Calculated properties

A Ga atom (bonded to 4 O; 3.41 Å from the defect) at interstitial H (charge +1; as a hydroxyl; nearest metals Ga at 2.4 Å, Zn at 2.5 Å, Ga at 2.7 Å, Ga at 3.4 Å and Zn at 3.5 Å) in amorphous InGaZnO4 of low density (5.24 g/cm³) was studied in HSE06 on r2SCAN geometries (remark: such values missed their lab check; a learned potential made the glass), where its NQCC C_Q for Ga-71 equals 15.7 MHz. Within r2SCAN with semicore states, a Ga atom (bonded to 5 O at 1.86 to 2.15 Å) in amorphous In-Ga-Zn oxide (In:Ga:Zn = 2:1:2) (defect-free, quenched sample 2) (remark: such values missed their lab check; a learned potential made the glass) is found to have a NQCC C_Q for Ga-71 of 7.3 MHz. A Ga atom (bonded to 4 O; 3.20 Å from the defect) at an O vacancy holding two H (charge +2; as one H on metal and a hydroxyl; the missing O was bonded to 2 In and 1 Zn; nearest metals In at 1.9 Å, Zn at 2.3 Å, In at 2.6 Å, Ga at 2.9 Å and Ga at 3.3 Å) in amorphous In-Ga-Zn oxide (In:Ga:Zn = 3:2:1) was studied in LAK on r2SCAN geometries (remark: such values missed their lab check; a learned potential made the glass), where its NQCC C_Q for Ga-71 equals -11.2 MHz. A Ga atom (bonded to 4 O; 3.72 Å from the defect) at an O vacancy (charge +2; the missing O was bonded to 2 In, 1 Ga and 1 Zn; nearest metals Ga at 2.0 Å, In at 2.1 Å, In at 2.5 Å, Zn at 2.6 Å and Zn at 3.2 Å) in amorphous phase of In-Ga-Zn-O with 4:2:3 cation stoichiometry was studied in LAK on r2SCAN geometries (remark: such values missed their lab check; a learned potential made the glass), where its NQCC C_Q for Ga-71 equals 9.1 MHz. A Ga atom (bonded to 4 O; 2.86 Å from the defect) at an O vacancy holding one H (charge -1; as H on metal; the missing O was bonded to 3 Ga; nearest metals Ga at 1.7 Å, Ga at 1.9 Å, Ga at 2.2 Å, Ga at 2.7 Å and Ga at 3.2 Å) in amorphous form of Ga2O3 was studied in LAK on r2SCAN geometries (remark: such values missed their lab check; a learned potential made the glass; metals trap two of the electrons, and in HSE06 such forms are almost never as stable as charge +1), where its NQCC C_Q for Ga-71 equals 27.0 MHz. Within LAK on r2SCAN geometries, a Ga atom (bonded to 5 O at 1.82 to 2.22 Å) in indium gallium oxide (amorphous, 1 In per 1 Ga) (melt-quench model no. 2, without defects) (remark: such values missed their lab check; a learned potential made the glass; the sign means little, as η is near 1) is found to have a NQCC C_Q for Ga-71 of -23.2 MHz. A Ga atom (bonded to 5 O; 3.56 Å from the defect) at an O vacancy holding one H (charge -1; as H on metal; the missing O was bonded to 3 Ga; nearest metals Ga at 2.1 Å, Ga at 2.2 Å, Ga at 2.3 Å, Ga at 3.1 Å and Ga at 3.7 Å) in amorphous In-Ga oxide (In:Ga = 1:5) was studied in HSE06 on r2SCAN geometries (remark: such values missed their lab check; a learned potential made the glass; metals trap two of the electrons, and in HSE06 such forms are almost never as stable as charge +1; includes a lasting rearrangement of the glass), where its NQCC C_Q for Ga-71 equals 20.6 MHz. A Ga atom (bonded to 4 O; 2.97 Å from the defect) at interstitial H (charge -1; as a hydroxyl; nearest metals Ga at 2.3 Å, Zn at 2.8 Å, Ga at 3.0 Å, Ga at 3.1 Å and Ga at 3.1 Å) in gallium zinc oxide (amorphous, 5 Ga per 1 Zn) was studied in HSE06 on r2SCAN geometries (remark: such values missed their lab check; a learned potential made the glass; metals trap two of the electrons, and in HSE06 such forms are almost never as stable as charge +1; the sign means little, as η is near 1), where its NQCC C_Q for Ga-71 equals -17.4 MHz. Within HSE06 on r2SCAN geometries, a Ga atom (bonded to 4 O at 1.81 to 1.88 Å) in amorphous In-Ga-Zn oxide (In:Ga:Zn = 2:2:1) (defect-free, quenched sample 3) (remark: such values missed their lab check; a learned potential made the glass) is found to have a NQCC C_Q for Ga-71 of -22.8 MHz. Within LAK on r2SCAN geometries, a Ga atom (bonded to 4 O; 3.65 Å from the defect) at an O vacancy holding one H (charge +1; as H on metal; the missing O was bonded to 1 In and 2 Ga; nearest metals Ga at 1.7 Å, Ga at 1.9 Å, In at 2.2 Å, Ga at 3.4 Å and In at 3.4 Å) in amorphous phase of In-Ga-Zn-O with 1:4:1 cation stoichiometry (remark: such values missed their lab check; a learned potential made the glass) is found to have a NQCC C_Q for Ga-71 of 13.1 MHz. A Ga atom (bonded to 4 O at 1.84 to 2.00 Å) in amorphous phase of In-Ga-Zn-O with 2:3:1 cation stoichiometry (melt-quench model no. 1, without defects) was studied in HSE06 on r2SCAN geometries (remark: such values missed their lab check; a learned potential made the glass; the sign means little, as η is near 1), where its NQCC C_Q for Ga-71 equals -18.6 MHz. Within LAK on r2SCAN geometries, a Ga atom (bonded to 5 O; 3.22 Å from the defect) at interstitial H (charge -1; as H on metal; nearest metals Zn at 1.7 Å, Zn at 1.7 Å, Ga at 2.5 Å, Zn at 3.0 Å and Ga at 3.2 Å) in amorphous phase of In-Ga-Zn-O with 1:1:2 cation stoichiometry (remark: such values missed their lab check; a learned potential made the glass; usually not the lowest form at this charge) is found to have a NQCC C_Q for Ga-71 of -9.3 MHz. A Ga atom (bonded to 4 O; 3.19 Å from the defect) at interstitial H (charge -1; as H on metal; nearest metals In at 1.9 Å, Zn at 2.0 Å, In at 2.0 Å, Ga at 3.2 Å and In at 3.5 Å) in amorphous In-Ga-Zn oxide (In:Ga:Zn = 4:1:1) was studied in r2SCAN (remark: such values missed their lab check; a learned potential made the glass; usually not the lowest form at this charge), where its NQCC C_Q for Ga-71 equals 19.6 MHz and its asymmetry parameter η of the electric field gradient tensor equals 0.60. A Ga atom (with a share of the trapped electrons; neighbours O at 1.88, 1.89 and 1.90 Å; nearest metal Ga at 2.42 Å; 3.06 Å from the defect) at an O vacancy holding one H (charge -1; as H on metal; the missing O was bonded to 3 Ga; nearest metals Ga at 1.8 Å, Ga at 2.4 Å, Ga at 2.5 Å, Ga at 2.6 Å and Zn at 3.0 Å) in gallium zinc oxide (amorphous, 2 Ga per 1 Zn) was studied in r2SCAN (remark: such values missed their lab check; a learned potential made the glass; metals trap two of the electrons, and in HSE06 such forms are almost never as stable as charge +1), where its NQCC C_Q for Ga-71 equals -11.5 MHz and its asymmetry parameter η of the electric field gradient tensor equals 0.52. Within LAK on r2SCAN geometries, a Ga atom (bonded to 5 O; to 4 O without the defect; 3.90 Å from the defect) at an O vacancy (charge 0; the missing O was bonded to 2 In and 1 Ga; nearest metals Ga at 1.6 Å, In at 1.7 Å, In at 2.2 Å, Zn at 3.8 Å and In at 3.9 Å) in amorphous phase of In-Ga-Zn-O with 2:1:1 cation stoichiometry (remark: such values missed their lab check; a learned potential made the glass) is found to have a NQCC C_Q for Ga-71 of 26.2 MHz. A Ga atom (neighbours O at 1.89, 1.96, 1.98 and 2.08 Å; H at 1.63 Å; nearest metal Ga at 2.96 Å; 1.63 Å from the defect) at an O vacancy holding one H (charge -1; as H on metal; the missing O was bonded to 1 Ga and 3 Zn; nearest metals Zn at 1.5 Å, Zn at 1.6 Å, Zn at 1.8 Å, Zn at 2.0 Å and Zn at 3.3 Å) in gallium zinc oxide (amorphous, 1 Ga per 2 Zn) was studied in r2SCAN (remark: such values missed their lab check; a learned potential made the glass; metals trap two of the electrons, and in HSE06 such forms are almost never as stable as charge +1), where its NQCC C_Q for Ga-71 equals -25.6 MHz and its asymmetry parameter η of the electric field gradient tensor equals 0.62. A Ga atom (with a share of the trapped electrons; neighbours O at 1.90, 1.90 and 1.95 Å; nearest metal In at 2.60 Å; 2.38 Å from the defect) at interstitial H (charge -1; as a hydroxyl; nearest metals Ga at 2.4 Å, In at 2.5 Å, Ga at 2.8 Å, Ga at 2.9 Å and In at 3.0 Å) in amorphous In-Ga-Zn oxide (In:Ga:Zn = 1:2:1) was studied in HSE06 on r2SCAN geometries (remark: such values missed their lab check; a learned potential made the glass; it may ionize in a larger cell; metals trap two of the electrons, and in HSE06 such forms are almost never as stable as charge +1; includes a lasting rearrangement of the glass), where its NQCC C_Q for Ga-71 equals -19.8 MHz and its asymmetry parameter η of the electric field gradient tensor equals 0.69.